Calculations on Mg_Ag^0 in tetragonal BaMg2Ag4 in No. 139 (supercell size: 28 atoms, reference: pure elements) with MACE-MPA-0 (machine-learned potential) yield a formation energy of 0.24 eV.
Calculations on Hg_Al (8-fold site) in tetragonal NbRh2Al3 in No. 123 (1 out of 12) with r²SCAN yield a lattice constant a of 2.976 Å, a lattice constant c of 9.962 Å, a mean distance from the doped site to its 8 nearest neighbours of 2.684 Å and a change in volume per atom of 2.438 %.
Calculations on orthorhombic Ba2MgAg3Zn4 in No. 21 with SOGGA yield a density of states within about 0.4 eV of the Fermi level of 0.565 states/eV per atom.
With PBEsol, we obtain for the (110) surface of LaPdIn4 in Cmcm (8.8 Å film) a surface energy of 1.02 J/m².
With PBEsol, we obtain for the monoclinic Au5Ag2 (100) surface in No. 15 (12.8 Å thick layer) a work function of 4.98 eV.
Calculations on CaIrO3-type manganese metagermanate with PBEsol+SOC (remark: not the ground state) yield a largest spin moment on one atom of 4.451 μB and a largest orbital moment on one atom, in size of 0.001 μB. In the lab, MnGeO3 (orthorhombic, Pbca) shows an ordered moment of 4.37 μB (for Mn, 1.1 K, Mn I site).
With r²SCAN, we obtain for triclinic Hf4Ga2S in No. 2 a lattice constant a of 3.746 Å, a lattice constant b of 5.724 Å, a lattice constant c of 6.775 Å, a density of 11.32 g/cm³, a mean distance to the nearest neighbour of 2.487 Å and a mean distance from Ga to its nearest neighbour of 2.477 Å.
With r²SCAN, we obtain for orthorhombic MgCdS2 in No. 26 a volume of 24.0 Å³ per atom.
Calculations on monoclinic SrAgCrSe3 in No. 11 with PBEsol yield a formation energy of -0.85 eV per atom.
Calculations on the orthorhombic ZrAgAl (100) surface in No. 63 (9.3 Å thick layer) with r2SCAN-L yield a work function of 3.59 eV.
Calculations on Sn_Al (next to 7 Ag and 5 Al) in monoclinic Ag5Al7 in No. 10 (1 out of 14) with TM (remark: doubtful: it includes the strain energy of another functional's geometry) yield a substitution energy of 0.23 eV.
With EV93, we obtain for the cubic CaYAgAl (110) surface in No. 216 (12.8 Å thick layer) a density of states within about 0.2 eV of the Fermi level of 0.717 states/eV per atom.
With r²SCAN, we obtain for Si_i^0 in hexagonal Mg3Y3PtSi2 in No. 189 (supercell size: 27 atoms, reference: pure elements) a formation energy of 2.22 eV.
Calculations on rhombohedral Ca2AsI in No. 166 with rev-vdW-DF2 yield a calculated band gap of 1.55 eV.
Calculations on the monoclinic SrAsH (110) surface in No. 11 (6.3 Å thick layer) with HISS (remark: doubtful: it includes the strain energy of another functional's geometry) yield a surface energy of 0.33 J/m².
With OFR2, we obtain for orthorhombic Zr5Zn2Sn in No. 69 a density of states within about 0.4 eV of the Fermi level of 1.323 states/eV per atom.